Simulation summary

According to PBEsol on r2SCAN geometries, one impact of a neutral 35 eV Ar atom on (2×1)-reconstructed silicon (100) surface with one fluorine atom bonded to each dimer atom (normal incidence, aimed 0.1 Å from the highest atom (F), path passing 0.11 Å from F 1.5 Å above the top and 0.60 Å from Si at the top, slab at 0 K) (remark: not checked against measurements; a longer run might end differently; one trajectory, not a mean) has an E(relaxed slab) + E(departed species at rest) − E(initial slab) − E(free projectile) of 2.94 eV.